formula, space group, system, functional, remark, result, measured
trigonal CdSSeZn, P3m1, +3.6% uniaxial strain parallel to [0001], PET-OMAD-S (machine-learned potential), without LO-TO splitting, highest phonon wavenumber at q = 0 (without LO–TO splitting) 260 cm^-1, -
cubic AsCoZr, F-43m, -, DFT (PBE), -, compression modulus 152 GPa, -
tetragonal O8Sc2TaV, I-4, -, r2SCAN meta-GGA, -, harmonic average of the effective mass of holes over crystal directions 2.250 mₑ, -
rock-salt NbC, Fm-3m, -, DFT (PBE), -, formation energy per atom -0.61 eV per atom, "formation enthalpy = -33.6 kcal/mol (NaCl type, 298 K)"
hexagonal Ge3Si, P-6m2, -, r2SCAN meta-GGA, -, calculated lowest direct band-gap energy E_dir 0.405 eV, -
YAgO3, P63cm, at 4 GPa, DFT (PBE), -, a 6.418 Å; unit cell dimension c 11.47 Å; calculated density 5.957 g cm⁻³; mean nearest-neighbour distance 2.089 Å; minimum first-shell coordination distance d_min of Y 2.289 Å; distance from Y to its farthest first-shell neighbor 2.385 Å, -
cubic Mn2O7Y2, Fd-3m, "-2.25% strain along the [001] axis, no transverse cell relaxation", DFT (PBEsol), -, calculated band gap 1.11 eV, -
tetragonal La2S2Te, I4/mmm, at p = 6 GPa, DFT (PBEsol), -, minimum optical phonon frequency ω_min at the Γ point (imaginary modes negative) 57.03 cm^-1, -
Hf2IrAgSn2, R3m, +1.6% uniaxial strain along [1-100], PET-OMat-S+D3(BJ) (machine-learned potential), -, average volume per atom 21.6 Å³ per atom, -
Sc3InN4, P-43m, +1% biaxial strain in the (111) plane, GW (G0W0@PBEsol), -, calculated band gap 2.87 eV, -
monoclinic CsI8Rb, Pc, "(001) biaxial strain, ε = +1%", DFT (PBE), -, strain energy 0.230 meV/atom; average in-plane stress (tensile positive) 0.081 GPa, -
AgTaO3, Cmcm, -, DFT (PBE), -, calculated density 6.287 g cm⁻³; mean nearest-neighbour distance 1.970 Å; a 7.538 Å; unit-cell edge length b 8.352 Å; unit cell dimension c 5.652 Å; average nearest-neighbor distance at the 4-coordinate Ag site 2.382 Å, AgTaO3 (perovskite type): density = 9.244 g/cm³ (X-ray cell volume)